DD-PBE0 gives one added water molecule (whole or as two hydroxyls) in amorphous In-Zn oxide (In:Zn = 1:2) (mean over sites beside voids, Fermi level at the conduction band minimum, against water vapour) (remark: a learned potential made the glass; not checked against measurements, and a related check on crystals missed; without dispersion) a formation energy (charge 0, as two hydroxyls) of -0.85 eV and a formation energy (charge 0, as a whole molecule) of -0.17 eV.
HISS predicts that H_O in a-InGaZnO4 (cooling rate 3 K/ps) (mean across sites, EF at CBM, reservoirs ½O2 and ½H2) (remark: a learned potential made the glass; not checked against measurements) has a formation energy in charge state +1 of 3.75 eV.